First-principles data

According to rev-vdW-DF2, SiH adsorbed on Si-terminated TaSi2(10-12) (remark: this method missed its lab check) has a formation energy referenced to gas-phase SiH$_4$ and H$_2$ of -0.72 eV.

According to PBEsol, the band of the O-H stretch of OH bonded to two Zr (the lower in wavenumber of 2 such; one mode per cell) at the reacting site after the step O-H* + MoO2Cl2 → O-MoO2Cl* + HCl on hydroxylated monoclinic ZrO$_2$($\bar{1}$11) (bridging OH density 4.5 nm⁻²) (1.3 nm² cell) (remark: such values missed their lab check in r2SCAN+rVV10; the product may have lower forms) has a harmonic frequency of 3674 1/cm.

At the PBEsol ΔSCF on r2SCAN+rVV10 geometries level, a C atom (bonded to 3 H and C; one of 2 alike) of intact adsorbed SiMe3(NEt2) on bare Ru(0001) slab (coverage 0.99 per nm²) (remark: not checked against measurements; the hole is probably overscreened in this small cell; a charge-transfer final state, so the main line may lie higher) shows a core-level C 1s binding-energy shift (relative to C bonded to 3 H and C in gaseous SiMe3(NEt2), after adding the adsorbate-free surface's work function) of 0.18 eV.

According to r2SCAN+rVV10, the etch step (*Si)3Si• + PF5(g) → (*Si)3SiF + PF4(g) (the dangling bond taking F from PF5) on Si(111) surface with each topmost Si atom bonded to one H atom (1.15 nm² cell) has a final-state length of the newly formed Si–F bond of 1.62 angstrom.

According to r2SCAN+rVV10, Al2 cluster on Co(0001) (lowest form found, unreacted with the surface) (remark: this method missed its lab check) has an energy gain per atom on clustering of isolated adatoms (positive if clustering is favourable) of 0.01 eV, a detachment energy of one atom to an isolated adatom of 0.03 eV, an energy per atom relative to the bulk metal of -0.20 eV and an E$_b$ = (E$_{slab}$ + n E$_{atom}$ − E$_{cluster}$/slab)/n of 3.93 eV.

According to LC-ωPBE-D3(BJ)/SMD//B3LYP-D4, the process H$_2$O$_2$ + GeF(SiH$_3$)$_3$ → H$_2$O + GeF(SiH$_3$)$_2$(OSiH$_3$) in the aqueous phase (undissociated molecules at 1 mol/L in pure water, no explicit solvent) (remark: checked against only a few measurements) has a reaction free energy at 25 °C of -431.5 kJ mol⁻¹.

According to HSE06, a B interstitial in alpha-quartz silica (with the pure elements as reservoirs) (remark: a lower state may be missing; not checked against measurements) has a defect formation energy with E$_F$ halfway between the VBM and CBM of 3.56 eV, a preferred defect charge q with the electron chemical potential at mid-gap of 1 e, a formation energy at the VBM for charge state +3 of -5.58 eV, a formation energy at the VBM for charge state +1 of -0.35 eV, a formation energy at the VBM for charge state -1 of 9.30 eV and a formation energy at the VBM for charge state -2 of 16.69 eV.

According to r2SCAN, N occupying the oxygen site in a-InGaZnO$_4$ (at an O site originally bonded to Ga at 1.92 Å, Zn at 1.94 Å, Zn at 1.99 Å, Zn at 2.06 Å) (remark: a learned potential made the glass; not checked against measurements, and a related check on crystals missed; one site in one model) has a (1+/1−) transition level above the valence band of 0.34 eV.

At the RPBE//r2SCAN+rVV10 level, a neutral C atom on As's site in clean GaAs (111)B substrate with the (2×2) surface structure (1.66 nm² cell) (remark: r2SCAN+rVV10 missed its lab check) shows a segregation energy from the fifth atomic layer to an adatom's place (negative if favourable) of 0.74 eV, a segregation energy from the fifth atomic layer to the top atomic layer (a site that bears an adatom) (negative if favourable) of 0.06 eV, a segregation energy from the fifth atomic layer to the top atomic layer (a threefold site) (negative if favourable) of 0.43 eV and a segregation energy E$_{seg}$ in the third atomic layer relative to the fifth (negative if favourable) of -0.29 eV.

At the B2GP-PLYP-D3(BJ)//ωB97X-D3(BJ) level, the gas-phase electron-impact dissociative ionization PH(OH) + e⁻ → H⁺ + P(OH) + 2e⁻ (remark: not checked against measurements) shows a thermochemical onset at 0 K of 16.60 eV.

According to r2SCAN, an O atom (bonded to 4 In and 1 Zn at 2.12 to 2.41 Å) in amorphous indium zinc oxide with an atomic In:Zn ratio of 5:1 (defect-free, quenched sample 1) (remark: such values missed their lab check; a learned potential made the glass; the sign means little, as η is near 1) has a ¹⁷O quadrupole coupling constant (C_Q) of -1.27 MHz and an EFG asymmetry parameter η of 0.94.

According to r2SCAN+rVV10, antipolar orthorhombic (Pbca) HfO2 with Si on 12.5% of the cation sites, with the dopants filling adjacent cation planes in turn, normal to the polar phase's c axis (stress-free, Hf28Si4O64 cell) has an effective coordination number of silicon of 4.6, an average first-shell bond length of Si of 1.725 angstrom, an effective coordination number of hafnium of 6.7, an average first-shell bond length of Hf of 2.129 angstrom, an effective coordination number of oxygen of 2.9 and an average first-shell bond length of O of 2.036 angstrom.

At the HSE06 (partly with r2SCAN force constants) + T-matrix and Boltzmann transport level, Nb incorporated on the In sublattice in InP (indium phosphide) (charge +2, no free-carrier scattering, 1e20 defects/cm³) (remark: the same calculation in r2SCAN missed its lab check on dopants that give free carriers; the defect's scattering is probably a little low; from a small supercell, whose images affect the defect strongly) shows a phononic thermal conductivity k$_{ph}$ at 200 K of 34.7 W/(m·K), a phononic thermal conductivity k$_{ph}$ at 400 K of 20.7 W/(m·K) and a phononic thermal conductivity k$_{ph}$ at 600 K of 15.0 W/(m·K).

At the ωB97X-D3(BJ) level, the product complex of the gas-phase protolysis NiCp2 + CH3OH → Ni(CH3O)Cp + CpH (triplet) shows a S − ΣS(free reactants) at 298 K, 1 bar of -121.8 J/(mol K), an overall charge on the first reactant's atoms by Hirshfeld (stockholder) partitioning of 0.24 e and an excess of spin-up over spin-down electrons on the first reactant's atoms of 1.80.

At the HSE06 on r2SCAN geometries level, a Ga atom (bonded to 4 O at 1.80 to 1.93 Å) in amorphous Ga-Zn oxide (Ga:Zn = 2:1) (defect-free, quenched sample 1) (remark: such values missed their lab check; a learned potential made the glass) shows a ⁷¹Ga quadrupole coupling constant (C_Q) of 18.0 MHz.

According to PBEsol, the [010]-oriented step edge on the (100) face of TiN (titanium nitride) [Fm$\bar{3}$m, no. 225] (unreconstructed, one layer high, from the vicinal (501) surface with terraces 10.5 Å wide) has a decrease in step formation energy per step period upon structural relaxation of 488 meV, an excess broken bonds over the flat terrace per repeat unit of the step edge (bond length ≤ 2.53 Å) of 2, a repeat distance along the step of 4.21 angstrom and a step height h of 2.11 angstrom.

At the transition-state theory on rev-vdW-DF2//r2SCAN+rVV10 level, the reaction C6H17N2Si* + H2 → SiMe2(NMe2)2 + H* at a full inhibitor layer of bis(dimethylamino)dimethylsilane (bound by SiMe2(NMe2)2 → SiC6H17N2* + ½ H2; 2.0 per nm²) on Mo(110) (clean surface) (1.54 nm² cell, gas at 10 Pa) (remark: r2SCAN+rVV10 missed its lab check on layers' densities and losses; a barrierless path may exist; a higher saddle may lie on the way; the loss may only thin the layer) shows a log10 of the net turnover frequency in s⁻¹ at 150 °C, neglecting competing reactions of 0.4, a log10 of the net turnover frequency in s⁻¹ at 250 °C, neglecting competing reactions of 2.4, a log10 of the net turnover frequency in s⁻¹ at 350 °C, neglecting competing reactions of 2.5 and a log10 of the net turnover frequency in s⁻¹ at 450 °C, neglecting competing reactions of 2.5.

According to LC-ωPBE-D3(BJ)/SMD//B3LYP-D4, the aqueous cleavage of the Ge-Ge bond of Ge(SiH3)2(OH)-GeH3 (a cluster model of SiGe) by water (3 further explicit waters, in pure water, associative path) (remark: this method missed its lab check; ωB97M-V's barriers for Ge and SiGe are far above those from measured etch rates) has a maximum Gibbs energy rise from the reactants or any minimum to a later transition state at 25 °C of 158.8 kJ mol⁻¹ and a log10 of the per-bond transition state theory rate in s⁻¹ at 25 °C in pure H2O of -15.0.

According to rev-vdW-DF2, the IrSi(011) slab with one Al atom substituted at the Ir site 0.8 Å below its Si-terminated surface (axes b < a < c) (remark: this method missed its lab check on pure metals; reference state: a whole plane shifted sideways, so it may depend on the slab's size) has a segregation energy E$_{seg}$ with respect to the same type of site at a depth of 3.5 Å (negative if this site is favoured) of -0.29 eV.

According to unimolecular rate theory on r2SCAN-D4//PBE0-D3(BJ), gaseous BBr3 (10 Pa in 100 Pa of N2) (remark: the same calculation in ωB97M-V missed its lab check on main-group rates) has a common logarithm of the upper bound to the total one-step unimolecular thermal decomposition rate in s⁻¹ at 100 °C of -41.6, a common logarithm of the upper bound to the total one-step unimolecular thermal decomposition rate in s⁻¹ at 200 °C of -30.2, a common logarithm of the upper bound to the total one-step unimolecular thermal decomposition rate in s⁻¹ at 300 °C of -22.8 and a common logarithm of the upper bound to the total one-step unimolecular thermal decomposition rate in s⁻¹ at 400 °C of -17.7.

According to r2SCAN-D4//ωB97X-D3(BJ), the gas-phase ligand exchange ScCp2Cl + AlH3 → ScHCp2 + AlH2Cl (remark: not checked against measurements) has an enthalpy of reaction at 298 K of 54.5 kJ mol⁻¹.

According to ωB97X-D3(BJ), gas-phase ligand exchange between MoCl$_5$ and AlI$_3$ to form MoCl$_4$I and AlClI$_2$ has an interatomic distance R(Mo-I) of the newly created bond in the first product of 2.54 angstrom, a Mayer bond order of the new Mo-I bond in the first product of 1.31 and a q_Mo (Hirshfeld, product 1) of 0.59 e.

At the HSE06 + Boltzmann transport with a constant relaxation time level, ScGe (scandium monogermanide) [Cmcm, no. 63] (r2SCAN structure, axes c < a < b) (remark: the same calculation in r2SCAN missed its lab check on Hall coefficients for a constant mean free path; so anisotropic that a polycrystal's value can lie far from the mean) shows a weak-field ordinary Hall coefficient at 295 K with the magnetic field along the a axis of -0.652 ×10⁻¹⁰ m³/C, a weak-field ordinary Hall coefficient at 295 K with the magnetic field along the b axis of 4.39 ×10⁻¹⁰ m³/C, a low-field ordinary Hall coefficient R$_H$ at 295 K for B ∥ c of 9.94 ×10⁻¹⁰ m³/C and an ordinary Hall effect (OHE) coefficient averaged over orientations at 295 K (weak field, negative for electrons) of 4.56 ×10⁻¹⁰ m³/C.

According to transition-state theory on r2SCAN+rVV10, bis(ethylbenzene)molybdenum adsorbed on a full inhibitor layer of butanethiol (bound by BuSH → C4H9* + S* + ½ H2; 2.7 per nm²), less one molecule per cell, on W(110) (clean surface) (1.48 nm² cell, gas at 10 Pa) (remark: not checked against measurements; a structure isn't fully relaxed; with estimated vibrations) has a log10 θ$_{eq}$ of the intact molecule at 250 °C, neglecting reactions of -3.6.

According to ωB97X-D3(BJ), gaseous InBr3(C2H4)⁻ (doublet, anion of: tribromo(ethylene)indium) has a largest Br-In-C2H4 angle of 128 degrees.

At the harmonic transition-state theory on optB88-vdW//rev-vdW-DF2 level, *CH$_3$CH$_2$CH → *CH$_3$CH$_2$C + *H on t-MoSi$_2$(112) (tetragonal phase, Si-terminated) (remark: the same calculation in rev-vdW-DF2 missed its lab check on barriers) shows a log10(k$_1$/s⁻¹), forward step, T = 200 °C of 6.2, a log10(k$_1$/s⁻¹), forward step, T = 300 °C of 7.4, a log10(k$_1$/s⁻¹), forward step, T = 400 °C of 8.3 and a common logarithm of the rate constant of the back reaction in s⁻¹ per site, at 300 °C and unit coverages of 3.5.

According to RPBE//rev-vdW-DF2, loss of one I atom from adsorbed SiI$_3$CH$_2$CHCH$_2$ to the surface, forming SiI$_2$CH$_2$CHCH$_2$* and I*, on Si-terminated CoSi$_2$(111) (remark: not checked against measurements) has a Δ$_r$E for separately adsorbed species of -0.96 eV.

At the RPBE on rescaled r2SCAN geometries level, the Ti_Al + H_i defect complex in Al (aluminum) [Fm$\bar{3}$m, no. 225] (108-site supercell, 4.32 Å apart, sharing 1 host neighbour, H beside 4 Al) (remark: not checked against measurements; takes r2SCAN's k-mesh correction, which is too large for this functional; may not be converged with the k-mesh) shows an E$_b$ (positive if bound) of -0.028 eV.

According to RPBE//rev-vdW-DF2, the reaction cyclo[C(CF3)CHC(CF3)OSiO]* → SiOC(CF3)(CHC(CF3)(O))* on Rh(111) (remark: not checked against measurements) has a Δ$_r$E for separately adsorbed species of 0.41 eV.

At the r2SCAN-D4//ωB97X-D3(BJ) level, the gas-phase dissociation SnMe2F → SnMeF + CH3 (remark: not checked against measurements) shows a BDE(0 K) of 1.27 eV.

According to rev-vdW-DF2, Co(cyclo[CCHCHCHCH])(CO)2 adsorbed on Co/Si-terminated CoSi(100) (remark: some starts fell apart, so it may be short-lived) has a shortest Co-Si distance (adsorbate Co, surface Si) of 2.32 angstrom, a shortest bond from adsorbate Co to surface Co of 2.59 angstrom, a shortest C-Co distance (adsorbate C, surface Co) of 1.83 angstrom, a shortest C-Si distance (adsorbate C, surface Si) of 2.30 angstrom, a longest Co-C bond length in the adsorbate of 2.18 angstrom and a longest C-C bond length in the adsorbate of 1.46 angstrom.

At the r2SCAN level, a Ga atom (bonded to 4 O; 3.63 Å from the defect) at an O vacancy holding one H (charge -1; as H on metal; the missing O was bonded to 2 In and 2 Zn; nearest metals In at 2.1 Å, Zn at 2.2 Å, Zn at 2.3 Å, In at 2.4 Å and In at 2.8 Å) in a-InGaZnO (In:Ga:Zn = 4:2:3) (remark: such values missed their lab check; a learned potential made the glass; it may ionize in a larger cell; metals trap two of the electrons, and in HSE06 such forms are almost never as stable as charge +1) shows a ⁷¹Ga quadrupole coupling constant (C_Q) of 14.8 MHz and an EFG asymmetry parameter η of 0.68.